DFT results

Q: What does Boltzmann equation in r²SCAN give for Ba2Fe2OS2F2 in I4/mmm?
A: The off-diagonal fraction κOD/κL at room temperature (BTE, r2SCAN) is 6.90 % and the r2SCAN BTE mode-averaged phonon linewidth normalized by frequency at room temperature is 3.61 %.

Q: What does DFT-r2SCAN give for Al1 Sc1 Zn1 in Immm?
A: The bulk modulus B is 87 GPa.